First-principles data

Cs2NaLiH4O4 (Cm) was studied in PBE (remark: doubtful: it includes the strain energy of another functional's geometry), where its energy of mixing ΔE_mix (reference states: CsNaH2O2 and CsLiH2O2, both in space group Pm) equals -2.532 meV/atom.